Simulation summary

anatase TiO2 [I41/amd], F on O's site next to Y on Ti's site, charge +1, spin 1/2, about C2v symmetry by PBEsol on HSE06 geometries (remark: a lower, rearranged state exists) → total net spin on fluorine atoms 0.00 electrons, total net spin on oxygen atoms 1.05 electrons, total net spin on titanium atoms -0.05 electrons, total net spin on yttrium atoms 0.00 electrons
monoclinic ZrO2 [P21/c, #14], Nb_Zr-F_i associate, spin-1 center in the -2 charge state, symmetry close to C1 by r2SCAN on HSE06 geometries → total net spin on fluorine atoms 0.01 electrons, total net spin on niobium atoms 1.39 electrons, total net spin on oxygen atoms 0.42 electrons, total net spin on zirconium atoms 0.19 electrons